Within PBEsol, Ag1 Cu5 (110) (P4/mmm, tetragonal) (film 5.6 angstroms in thickness) is found to have a density of states within about 0.2 eV of the Fermi level of 0.386 states/eV per atom. The (001) surface of Ag2Cu3Al (P2/m) (13.1 Å film) was studied in r2SCAN, where its density of states within about 0.2 eV of the Fermi level equals 0.276 states/eV per atom. Ag1 Au5 (Cmmm, orthorhombic) was studied in SOGGA, where its density of states within about 0.2 eV of the Fermi level equals 0.303 states/eV per atom. In1 Rh2 U2 (100) (P4/mbm, tetragonal) (film 11.3 angstroms in thickness) was studied in LDA, where its density of states within about 0.2 eV of the Fermi level equals 2.469 states/eV per atom, its spin polarisation near the Fermi level equals 62.03 % and its largest spin moment on one atom equals 1.979 μB. A (001) film of TiTaSn (about 7 Å thick) was studied in HSE06, where its density of states within about 0.2 eV of the Fermi level equals 0.520 states/eV per atom. F6 Na1 Rb2 Ru1 (110) (Fm3̄m, cubic) (film 12.0 angstroms in thickness) was studied in BEEF-vdW, where its density of states within about 0.2 eV of the Fermi level equals 0.561 states/eV per atom, its spin polarisation near the Fermi level equals -99.49 % and its largest spin moment on one atom equals 0.889 μB. Nb2Ni (I4/mcm) was studied in r2SCAN, where its density of states within about 0.2 eV of the Fermi level equals 1.095 states/eV per atom. Within HSE06, Cu3 Sb1 Te4 (010) (Pmn2₁, orthorhombic) (film 14.6 angstroms in thickness) is found to have a density of states within about 0.2 eV of the Fermi level of 0.422 states/eV per atom. Within r2SCAN+rVV10, Cu2 Mg1 Mn1 S4 (100) (I4̄2m, tetragonal) (film 5.3 angstroms in thickness) is found to have a density of states within about 0.2 eV of the Fermi level of 0.305 states/eV per atom, a spin polarisation near the Fermi level of 99.96 % and a largest spin moment on one atom of 3.482 μB. Within LDA, Au2 Bi1 Cu2 Sn3 (112̄0) (P3m1, trigonal) (film 10.7 angstroms in thickness) is found to have a density of states within about 0.2 eV of the Fermi level of 0.466 states/eV per atom. Within LDA, a (11-20) film of Y4PdCu2Zn (about 7 Å thick ({110} on the underlying cubic axes), with Ag for the outermost Cu) is found to have a density of states within about 0.2 eV of the Fermi level of 0.875 states/eV per atom. Within PBEsol, Al2 La3 Mg1 (112̄0) (P3̄m1, trigonal) (film 8.0 angstroms in thickness) is found to have a density of states within about 0.2 eV of the Fermi level of 1.086 states/eV per atom.